With PBEsol on HSE06 geometries, we obtain for vanadium (V, which isn't a vacancy) on Si's site next to a vacancy of C in 4H-SiC [P63mc] (4H polytype, charge 0, spin 1/2, on the hexagonal site of C and the hexagonal site of Si, about Cs symmetry, nucleus: C with 3 Si at 1.86 to 1.89 Å and 1 V at 2.05 Å, 2.05 Å from the atom with the most spin, mean of 2 alike) an isotropic ¹³C hyperfine coupling a of -12.9 MHz, an axial ¹³C hyperfine coupling b (A∥ = a + 2b) of -0.49 MHz and a net spin on the atom (in its Voronoi cell) of -0.006 electrons.

Calculations on Mo on C's site in C [Fd-3m] (charge 0, spin 1, about Td symmetry, nucleus: C with 4 C at 1.52 to 1.54 Å, 5.07 Å from the atom with the most spin, mean of 12 alike) with r²SCAN on HSE06 geometries (remark: in a test radical the isotropic part was over 25% off the all-electron value) yield an isotropic ¹³C hyperfine coupling a of 0.99 MHz and an axial ¹³C hyperfine coupling b (A∥ = a + 2b) of 0.14 MHz.

With PBEsol on HSE06 geometries, we obtain for the carbon–strontium complex (CO–SrZr) in m-zirconia (charge +1, spin 1/2, on the O site with 3 Zr at a mean 2.09 Å, about C1 symmetry, nucleus: C with 2 O at 1.35 to 1.44 Å, 3 Zr at 2.43 to 2.77 Å and 1 Sr at 2.54 Å, part of the defect and with the most spin) (remark: this charge is never the stable one) an isotropic ¹³C hyperfine coupling a of 78.3 MHz, an axial ¹³C hyperfine coupling b (A∥ = a + 2b) of 49.5 MHz and a net spin on the atom (in its Voronoi cell) of 0.486 electrons.